Calculated properties

crystal; space group; system; method; length of the most stretched Cd–Se bond at 12.5% tensile strain [angstrom]; length of the most stretched Cd–Se bond at 15% tensile strain [angstrom]; length of the most stretched Cd–Se bond at 16.4% tensile strain [angstrom]; length of the most stretched Cd–Se bond at 17.5% tensile strain [angstrom]; length of the most stretched Cd–Se bond at 18.1% tensile strain [angstrom]; length of the most stretched Cd–Se bond at 18.8% tensile strain [angstrom]
cubic CdSe (cadmium selenide); F-43m, cubic; stretched along [111], otherwise unconstrained; r2SCAN; 2.829; 2.914; 2.978; 3.026; 3.072; 3.116